First-principles data

orthorhombic AgMg2Sr (Cmcm, orthorhombic)
functional: DFT-r2SCAN
magnetization M: 0.00 μB per atom

orthorhombic VPbKO4 (Pnma, orthorhombic)
functional: DFT-PBEsol
magnetization M: 0.00 μB per atom

monoclinic Ca6Ge2O (P21/c, monoclinic)
functional: DFT-r2SCAN
magnetization M: 0.00 μB per atom

polydymite (Ni3S4)
functional: DFT-r2SCAN
magnetization M: 0.03 μB per atom

hexagonal AlSc3N2 (P63/mmc, hexagonal)
functional: DFT-PBEsol
magnetization M: 0.00 μB per atom

cubic Rh7Lu (Fm-3m, cubic)
functional: DFT-r2SCAN
magnetization M: 0.00 μB per atom

cubic Cd3Hf3O (Fd-3m, cubic)
functional: r2SCAN+rVV10
magnetization M: 0.00 μB per atom

Mn5Ge3 (P63/mcm)
functional: DFT-r2SCAN
magnetization M: 1.93 μB per atom
measured: saturation moment per atom = 1.56 μB (D8_8, 0 K)

GeTe2 (P-3m1)
functional: vdW-DF-cx
magnetization M: 0.00 μB per atom

BaCu2GeS4 (P3121)
functional: r2SCAN+rVV10
magnetization M: 0.00 μB per atom

trigonal RhNi7O16 (P-3m1, trigonal)
functional: r2SCAN+U+rVV10
remark: the magnetic order is undecided
magnetization M: 0.04 μB per atom

hexagonal Al6Cu4Ca (P-6m2, hexagonal)
functional: DFT-r2SCAN
magnetization M: 0.00 μB per atom

tetragonal spinel TiMn2O4
functional: DFT-HSE06
magnetization M: 0.00 μB per atom
measured: TiMn2O4 (β, Fd-3m): saturation moment per atom = 0.071 μB

rhombohedral In2ScS4 (R-3m, rhombohedral)
functional: r2SCAN+rVV10
magnetization M: 0.00 μB per atom

Zn8Si8Sb3As12P (C2)
functional: r2SCANh
magnetization M: 0.00 μB per atom

rhombohedral PbZn7O16 (R-3, rhombohedral)
functional: r2SCANh
magnetization M: 0.00 μB per atom